Simulation summary

CsVTeO6 (space group P4_1); DFT-r2SCAN; static dielectric constant ε0: 22.7
Ba(N3)2 (barium diazide) (space group R-3m); DFT-HSE06; static dielectric constant ε0: 8.9 [experiment: Ba(N3)2 (P21/m): static permittivity = 7.7]
K3Ba3AsP2 (space group P-62m); r2SCAN+rVV10; static dielectric constant ε0: 35.7
NaBrCl2 (space group R-3m); DFT-r2SCAN; static dielectric constant ε0: 8.3
Rb2TeI2Cl4 (space group I4/m); r2SCAN+rVV10; static dielectric constant ε0: 7.3
zinc-blende boron nitride; DFT-r2SCAN; static dielectric constant ε0: 6.9 [experiment: static permittivity = 7.1 (cubic, 300 K, IR reflectivity)]
langasite-type strontium gallogermanate; DFT-r2SCAN; static dielectric constant ε0: 10.9
K2CdSnS4 (space group I-4); DFT-r2SCAN; static dielectric constant ε0: 11.0
Be(OH)F (space group Cc); DFT-r2SCAN; static dielectric constant ε0: 3.9
RbBe2F5 (space group P321); DFT-r2SCAN; static dielectric constant ε0: 4.7
FeAs2P2 (space group C222_1); DFT-r2SCAN; static dielectric constant ε0: 30.6
CsC2O2 (space group C2/m); r2SCAN+rVV10; static dielectric constant ε0: 5.7